formula & symmetry & case & functional & remark & isotropic ¹¹B hyperfine coupling constant [MHz] & axial part b of the boron-11 hyperfine tensor (where A∥ = a + 2b) [MHz] \\
\hline
BN & F-43m & vacancy of B next to a vacancy of N, charge -1, spin 1/2, about Cs symmetry, nucleus: B with 4 N at 1.51 to 1.59 Å, 1.51 Å from the atom with the most spin & DFT-HSE06 & in a test radical the isotropic part was over 25% off the all-electron value & -18.5 & 2.64 \\